Computed values

* Pb3CdS4 (Imm2), (100) surface, 10.1 Å film: r2SCAN+rVV10 CBM depth below vacuum 4.20 eV
* monoclinic K2ZnTe2 (C2/c), neutral Va_K, relative to the pure elements, supercell of 30 atoms: BLYP (remark: doubtful: it includes the strain energy of another functional's geometry) energy of formation 2.54 eV